crystal	symmetry	system	method	ΔEf [eV]
orthorhombic AlGa₅Ru₆	Pmmm, #47	neutral point defect V_{Ru} (next to 8 Ga), vs. pure elements, 24 atoms/cell	DFT-r2SCAN	0.53